First-principles data

formula & symmetry & system & method & remark & result \\
\hline
AuNiBi2 & P-3m1 & (10-10) surface, 11.3 Å film & HSE06 hybrid DFT & doubtful: it includes the strain energy of another functional's geometry & surface energy per unit area 0.53 J m-2 \\
Cd4Zn2STe5 & Cm, monoclinic & - & CAM-B3LYP & - & calculated maximum gap around the Fermi energy 3.822 eV; calculated energy of the lowest unoccupied state relative to the highest occupied state 3.822 eV \\
(11-20)-oriented Mg2Pd4In3 surface & P-3m1, trigonal & 9.1 Å thick film & r2SCAN meta-GGA & - & average distance from each atom to its closest neighbor 2.687 angstrom; slab thickness between the outermost nuclei 7.634 angstrom; shortest interatomic distance 2.619 angstrom \\
InCu3Ga4O8 & Pmm2, orthorhombic & neutral vacant Cu site (site 1 of 3), 32-atom supercell, referenced to the pure elements & r2SCAN+D3(BJ) & - & ΔE_f 1.24 eV \\
CsCaSbBr6 & P312, trigonal & - & DFT (PBEsol) & - & mean atomic volume 41.2 Å³ per atom \\
(10-10)-oriented CoSnF6 surface & R-3, rhombohedral & 7.6 Å thick film & HSE12 & - & max. atomic spin moment m_s 2.737 μB \\
In6GaAs2Sb5 & Cm, monoclinic & neutral vacant Sb site (site 5 of 5), 42-atom supercell, referenced to the pure elements & HSE06 hybrid DFT & doubtful: it includes the strain energy of another functional's geometry & ΔE_f 2.67 eV \\
HfPd3Al2 & P-3m1, trigonal & - & SevenNet-0 (machine-learned potential) & - & arithmetic mean of the Voigt and Reuss shear moduli 22.63 GPa; E_VRH 64.87 GPa; c11 219.5 GPa; c12 156.4 GPa; c13 135.9 GPa; c33 181.6 GPa \\
Co3NiSiGe & Pmn21 & (100) surface, 3.7 Å film & HSE06 hybrid DFT & - & calculated electronic band gap 0.00 eV \\
Hf2SnSb3 & P-4m2, tetragonal & neutral vacant Sn site, 24-atom supercell, referenced to the pure elements & DFT (PBEsol) & - & ΔE_f 0.07 eV \\
YAlN2 & Pna21, orthorhombic & substitutional Pb impurity at the Y site, 1 in every 8 substituted & r2SCAN meta-GGA & doubtful & calculated maximum gap around the Fermi energy 1.151 eV \\
In2Al2PAs3 & Amm2 & Sn substituting for As (site 1 of 2), 1 in 12 & DFT (PBEsol) & doubtful & total magnetic moment per cell 0.392 μB; max. atomic spin moment m_s 0.055 μB \\
Ca3Pd2Ga3Ge & P-62m & (10-10) surface, 6.3 Å film & DFT (PBEsol) & - & workfunction 2.84 eV \\
BaPt3 & R-3m & (11-20) surface, 9.1 Å film & DFT (PBEsol) & - & workfunction 3.99 eV \\
(100)-oriented Fr2MoOCl5 surface & I4mm, tetragonal & 10.9 Å thick film & HSE06 hybrid DFT & - & surface energy per unit area 0.08 J m-2 \\
(0001)-oriented VRu3 surface & P63/mmc, hexagonal & 6.3 Å thick film & r2SCAN+SOC & - & workfunction 4.68 eV \\